Computed values

Compound & Space group & System & Theory & Theoretical Kane parameter Ep for the transition across the lowest direct bandgap [eV] \\
\hline
AlOCl & Pca21 & - & r²SCAN+rVV10 & 0.86 \\
O5 Sb2 Ti1 & Pbcn, No. 60 & - & r2SCAN & 0.00 \\
Au1 K1 Te1 & Pmma, No. 51 & gap: HSE06, wavelength: 589, thickness: 500 & r²SCAN+rVV10 & 0.00 \\
Ge1 K2 S4 Zn1 & P4_2/nnm, No. 134 & - & r²SCAN+rVV10 & 0.00 \\
Ag2 O3 Ti1 & C2/m, No. 12 & - & r2SCAN & 0.00 \\
I2 Sb2 Sn1 Te3 & R-3m, No. 166 & - & r²SCAN+rVV10 & 0.44 \\
Cd3 Cl6 S8 Ti4 & P-3, No. 147 & - & r²SCAN+D4 & 0.00 \\
In2 O7 Si2 & C2/m, No. 12 & - & r2SCAN & 1.10 \\
In1 Na3 S4 Si1 & P2_1, No. 4 & - & r2SCAN & 0.54 \\
Br1 Ca1 Cl2 In1 & Cmcm, No. 63 & - & r²SCAN+rVV10 & 2.88 \\
Cu1 N3 & I4_1/amd, No. 141 & - & r2SCAN & 0.82 \\
Pd2 Rb1 Se3 & P-3m1, No. 164 & - & r2SCAN & 0.35 \\